PET-OMAD-S (machine-learned potential) predicts that tetragonal TiSnS$_{4}$ (space group I$\bar{4}$, no. 82) has a lowest zone-center optical phonon frequency (negative if imaginary) of 74.69 1/cm.